When rhombohedral La2MgCo9 [R3m] is calculated with DFT (r2SCAN), the Mg local moment is -0.10 μB.